DFT results

Within MS-PBEl, RhAgP2O8 (C2/m) (under biaxial strain of +3% in the (001) plane) is found to have a total magnetic moment per atom of 0.1 μB per atom.

BaLaMnRuO6 (I-4) was studied in HSE06 hybrid DFT, where its total magnetic moment per atom equals 0.6 μB per atom.